GGA-PBEsol gives TiSi₃O₈ (space group P6̄m2) (P6̄m2 ordering, 30% unlike pairs) a relative energy taking the P3m1 atomic ordering with 50% unlike-species pairs as zero of 1.504 meV atom⁻¹.